- the reaction MoOF4(g) + 19/9 CH3CH(CH3)OH(g) → Mo(s) + 2 CH3C(CH3)O(g) + 1/3 CO2(g) + 4/9 H2O(g) + 4 HF(g): rev-vdW-DF2 (remark: this method missed its lab check, putting depositions too far uphill) electronic energy change of the reaction, ΔE 3.15 eV, thermodynamic driving force as ΔG of reaction at 200 °C, each gas at 1 bar 0.31 eV, thermodynamic driving force as ΔG of reaction at 300 °C, each gas at 1 bar -0.22 eV, thermodynamic driving force as ΔG of reaction at 400 °C, each gas at 1 bar -0.76 eV
- reaction Ru(EtCp)(dmpd)* → Ru(CH3C(CH)CHC(CH2)CH3)(EtCp)* + H* on Ru(0001) precovered with 3.8 NH per nm², 1.59 nm² cell, dmpd: 2,4-dimethylpentadienyl: harmonic transition-state theory on rev-vdW-DF2 (remark: this method missed its lab check on clean surfaces' barriers; any barrier to entering the layer is left out; may be too fast, as any rise to the separated fragments isn't counted) log10 γ (reaction probability per gas-phase collision with the surface, no blocking by the layer, 300 °C) -1.4
- bixbyite diindium trioxide in Ia$\bar{3}$, no. 206, lithium on the indium site, charge -1, spin 1/2, on the In site with 6 O at a mean 2.19 Å, about C1 symmetry, nucleus: In with 6 O at 2.13 to 2.28 Å, 4.77 Å from the atom with the most spin: r2SCAN on HSE06 geometries (remark: this charge is never the stable one) indium-115 quadrupole coupling constant eQV_zz/h -91.1 MHz, atomic spin population (Voronoi partitioning) 0.001 electrons
- aqueous-phase reaction of HF, aided by H$_3$O⁺, with the silicon nitride model compound SiF$_3$-NH$_2$ to break the Si–N bond, with 3 extra water molecules treated explicitly, 1 mol L⁻¹ preassembled etchant, via an associative pathway: PBE0-D3(BJ)/SMD//B3LYP-D4 (remark: this method missed its lab check) ΔG$_{RC}$ relative to isolated reactants (T = 25 °C) 35.0 kJ mol⁻¹, G(TS1) − ΣG(isolated reactants) at 25 °C (Si–F bond formation and 2 H transfers) 39.8 kJ mol⁻¹, ΔG(INT1, adduct) at 25 °C relative to separated reactants -50.4 kJ mol⁻¹, free energy of the second transition state (formation of the Si–O bond) relative to the isolated reactants at 25 °C -43.3 kJ mol⁻¹, ΔG of the second intermediate vs. separated reactants (adduct, 25 °C) -60.6 kJ mol⁻¹, G(TS3) − G(separated reactants) at 25 °C for Si–N bond breaking with 2 H transfers 15.1 kJ mol⁻¹